First-principles data

Formula & Space group & Functional & Result \\
\hline
CoNiP & P4/nmm, no. 129 & DFT-PBEsol & mass per unit volume 7.803 g/cc; average nearest-neighbor distance 2.145 Å; lattice parameter a 3.337 Å; lattice parameter c 5.680 Å; Co-site bond distance averaged over the first neighbor shell 2.097 Å \\
Co$_{8}$InSiAl$_{6}$ & Fmmm, no. 69 & DFT-PBEsol & mass per unit volume 6.949 g/cc; average nearest-neighbor distance 2.438 Å; lattice parameter a 5.785 Å; b-axis length 8.035 Å; lattice parameter c 15.96 Å; average Si-site bond length (8 nearest neighbors) 2.447 Å \\